When Ag3Pt (Pm-3m) is calculated with r2SCAN (remark: doubtful: it includes the strain energy of another functional's geometry), the ΔE_mix vs. Fm-3m Ag and Fm-3m Pt is -22.00 meV/atom.
We ran PBE on AgPt (P4/mmm) (remark: doubtful: the cell and its end members may not have kept one structure) and found that its ΔE_mix vs. Fm-3m Ag and Fm-3m Pt is 52.17 meV/atom.